Formula; Space group; Method; Formation energy per atom [eV/atom]
Al2PtRu3Ti2; P4/mmm; GGA-PBEsol; -0.84